We ran rev-vdW-DF2//r2SCAN+rVV10 on the reaction phenol → OPh* + H* (by O-H scission, opening one of the surface's Si-O bonds) on amorphous SiO2 with 4.1 OH/nm² (1.45 nm² supercell) (remark: r2SCAN+rVV10 missed its lab check on barriers; a lower path may exist; one patch of a glass that a learned potential made; the slab has a lower form) and found that its saddle-point energy relative to the isolated reactants is 0.50 eV.
When the reaction RuO3(OH)* + H2 → RuHO2(OH)2* on TiN(111), with a full layer of O in the places of the next N, and H on one O in three, carrying the product of O-H* + RuO4 → O* and (RuO4·H)* (0.93 nm² supercell) is calculated with optB88-vdW//r2SCAN+rVV10 (remark: not checked against measurements; the reference surface relaxed to a lower form), the saddle-point energy relative to the isolated reactants is 0.21 eV and the final-state energy with products adsorbed, relative to reactants at infinite separation is -1.10 eV.
We ran r2SCAN+rVV10 on the reaction MoO2Cl2 → MoO2Cl* + Cl* at a full inhibitor layer of butylphosphonic acid (bound by BuPO3H2 + OH* → PC4H10O3* + H2O; 3.3 per nm²), less one molecule per cell, on amorphous HfO2 with 6.7 OH/nm² (1.19 nm² supercell) (remark: not checked against measurements; one patch of a glass that a learned potential made) and found that its saddle-point energy relative to the isolated reactants is -0.77 eV, its activation energy from the adsorbed state is 0.33 eV, its shift of the transition-state energy by the inhibitor, inhibited less uninhibited surface, each at its best site is 0.97 eV and its final-state energy with products adsorbed, relative to reactants at infinite separation is -1.14 eV.
When the reaction [C2H3O2]* + HfCp2Cl2 → Cl* + [C2H3O2]Hf(C5H5)2Cl (HfCp2Cl2 = dichlorobis(cyclopentadienyl)hafnium) at a full inhibitor layer of acetic acid (bound by AcOH + NH2* → C2H3O2* + NH3; 4.3 per nm²), less one molecule per cell, on a-Si3N4 with 4.3 NH2/nm² and 4.3 NH/nm² (1.16 nm² supercell) is calculated with ωB97M-V//r2SCAN+rVV10 (remark: not checked against measurements; its edge-sharing tetrahedra may be unusually reactive; one patch of a glass that a learned potential made; the slab has a lower form), the saddle-point energy relative to the isolated reactants is 1.43 eV, the activation energy from the adsorbed state is 2.63 eV, the final-state energy with products adsorbed, relative to reactants at infinite separation is -0.55 eV and the reaction energy from the separated reactants to the separated products is 0.38 eV.
We ran HSE06-D3(BJ)//r2SCAN+rVV10 on the reaction O-H* + MoO2Cl2 → O-MoO2Cl* + HCl at a full inhibitor layer of ethanethiol (bound by EtSH + OH* → C2H5S* + H2O; 4.5 per nm²), less one molecule per cell, on amorphous Al2O3 with 7.2 OH/nm² (1.11 nm² supercell) (remark: not checked against measurements; one patch of a glass that a learned potential made; the slab has a lower form) and found that its saddle-point energy relative to the isolated reactants is -0.70 eV, its activation energy from the adsorbed state is 0.59 eV, its final-state energy with products adsorbed, relative to reactants at infinite separation is -1.00 eV and its reaction energy from the separated reactants to the separated products is -0.73 eV.
When the reaction C2H2(g) → C2H2* (addition to dangling bonds; one C atom bonds to each site) at two neighbouring top atoms (bare C and bare C) on otherwise H-covered diamond(111) (0.88 nm² cell) is calculated with HSE06-D3(BJ)//r2SCAN+rVV10 (remark: r2SCAN+rVV10 missed its lab check on barriers; a spin crossing wasn't calculated; a structure isn't fully relaxed; its electronic state is in doubt), the energy of the transition state above the separated reactants is -0.11 eV.
We ran r2SCAN+rVV10 on the reaction [C6H5N]H* + HfCpCl3 → [C6H5N]Hf(C5H5)Cl2* + HCl (HfCpCl3 = trichloro(cyclopentadienyl)hafnium) at a full inhibitor layer of aniline (bound by aniline → C6H6N* + ½ H2; 1.9 per nm²) on clean ruthenium (0001) surface (1.57 nm² supercell) (remark: not checked against measurements; a higher saddle may lie on the way; from a constrained structure, not a true saddle; the true top may be higher) and found that its saddle-point energy relative to the isolated reactants is -0.77 eV and its activation energy from the adsorbed state is 1.80 eV.
When the reaction [S]* + Mo(MeCp)(CO)2(NO) → [S]Mo(MeCp)(CO)(NO)* + CO (Mo(MeCp)(CO)2(NO) = dicarbonyl(methylcyclopentadienyl)(nitrosyl)molybdenum) at a full inhibitor layer of butanethiol (bound by BuSH → C4H9* + S* + ½ H2; 2.7 per nm²) on clean tungsten (110) surface (1.48 nm² supercell) is calculated with optB88-vdW//r2SCAN+rVV10 (remark: not checked against measurements), the saddle-point energy relative to the isolated reactants is 0.53 eV, the activation energy from the adsorbed state is 1.48 eV, the final-state energy with products adsorbed, relative to reactants at infinite separation is -1.37 eV and the reaction energy from the separated reactants to the separated products is 0.59 eV.
When the reaction O-H* + MoO2Cl2 → O-MoO2Cl* + HCl at a full inhibitor layer of aniline (bound by aniline + OH* → C6H6N* + H2O; 3.9 per nm²), less one molecule per cell, on amorphous Ta2O5 with 4.7 OH per nm² (1.27 nm² cell) is calculated with optB88-vdW//r2SCAN+rVV10 (remark: not checked against measurements; one patch of a glass that a learned potential made; the slab has a lower form), the saddle-point energy relative to the isolated reactants is -0.05 eV, the activation energy from the adsorbed state is 0.65 eV, the shift of the transition-state energy by the inhibitor, inhibited less uninhibited surface, each at its best site is 1.20 eV, the final-state energy with products adsorbed, relative to reactants at infinite separation is -0.60 eV and the reaction energy from the separated reactants to the separated products is -0.32 eV.
When the reaction [C2H3O2]* + HfCl4 → Cl* + [C2H3O2]HfCl3* at a full inhibitor layer of acetic acid (bound by AcOH + OH* → C2H3O2* + H2O; 3.8 per nm²), less one molecule per cell, on model ruthenium native oxide, disordered RuO2 on Ru(0001), OH density 3.8 per nm² (1.57 nm² supercell) is calculated with r2SCAN+rVV10 (remark: not checked against measurements; one patch of a glass that a learned potential made; the reference layer relaxed to a lower form), the saddle-point energy relative to the isolated reactants is -1.30 eV, the activation energy from the adsorbed state is 0.56 eV and the final-state energy with products adsorbed, relative to reactants at infinite separation is -1.75 eV.
When the reaction AlMe2(OiPr) → AlMe(OiPr)* + Me* (AlMe2(OiPr) = isopropoxodimethylaluminium) at a full inhibitor layer of acetylacetone (enol) (bound by Hacac → C5H7O2* + ½ H2; 2.7 per nm²), less one molecule per cell, on clean copper (111) surface (1.48 nm² supercell) is calculated with rev-vdW-DF2//r2SCAN+rVV10 (remark: not checked against measurements; a lower path may exist; from a constrained structure, not a true saddle; the inhibitors move aside, over an unknown barrier), the saddle-point energy relative to the isolated reactants is -0.62 eV, the activation energy from the adsorbed state is 0.90 eV and the shift of the transition-state energy by the inhibitor, inhibited less uninhibited surface, each at its best site is 0.12 eV.
We ran r2SCAN+rVV10 on the reaction Mo(CO)6 → Mo(CO)5* + CO* at a full inhibitor layer of butanal (bound by butanal → C4H7O* + ½ H2; 5.9 per nm²) on bare Mo(110) (1.54 nm² cell) (remark: not checked against measurements; from a constrained structure, not a true saddle) and found that its saddle-point energy relative to the isolated reactants is 4.35 eV, its activation energy from the adsorbed state is 4.86 eV and its shift of the transition-state energy by the inhibitor, inhibited less uninhibited surface, each at its best site is 9.67 eV.
We ran r2SCAN+rVV10 on the reaction Si-C + HF → Si-F + H-C of one molecule with one Si-C bond in Si42C10O64 model of amorphous silicon oxycarbide containing 9 at.% carbon and no hydrogen (for a single site chosen for its low-energy transition state, bond length 2.05 Å, the Si under attack bound to 2 O and 2 C and the departing C to 4 Si, Si–C–Si angles to the bond 100°, 101° and 113°) (remark: barely checked against measurements; the glass is a bond-switching model; probably about 0.2 eV too low, to judge by coupled cluster on molecules) and found that its relative TS energy ΔE_TS (w.r.t. the gas-phase reactant and guest-free glass) is 0.83 eV and its barrier to reaction from the molecule's energetically most favourable state beside the bond is 1.25 eV.
When the reaction Si-O + HF → Si-F + H-O of one molecule with one Si-O bond in a-SiO_x with x = 1.75 (simulation cell: Si40O70) (one site chosen for a low-lying TS, d(Si–O) = 1.63 Å, ∠Si–O–Si = 119°, 4 O on the attacked Si, 2 Si on the leaving O) is calculated with r2SCAN on r2SCAN+rVV10 geometries (remark: barely checked against measurements; the glass is a bond-switching model; probably about 0.2 eV too low, to judge by coupled cluster on molecules; the attacked bond doesn't fully break), the relative TS energy ΔE_TS (w.r.t. the gas-phase reactant and guest-free glass) is 0.56 eV and the barrier to reaction from the molecule's energetically most favourable state beside the bond is 0.79 eV.
We ran r2SCAN on r2SCAN+rVV10 geometries on the reaction Si-O + H2O → Si-OH + H-O of one molecule with one Si-O bond in phosphosilicate glass with one P to eight Si (modelled as Si32P4O74) (lowest found in a search over such bonds) (remark: barely checked against measurements; the glass is a bond-switching model; probably about 0.2 eV too low, to judge by coupled cluster on molecules) and found that its relative TS energy ΔE_TS (w.r.t. the gas-phase reactant and guest-free glass) is 0.41 eV.
We ran HSE06-D3(BJ)//r2SCAN+rVV10 on the reaction O-H* + MoOCl4 → O-MoOCl3* + HCl on 4H-SiC(0001), with one OH on each top Si atom (0.98 nm² cell) (remark: r2SCAN+rVV10 missed its lab check on barriers; a higher saddle may lie on the way; on the hexagonally stacked one of this polytype's two terraces) and found that its saddle-point energy relative to the isolated reactants is 0.54 eV.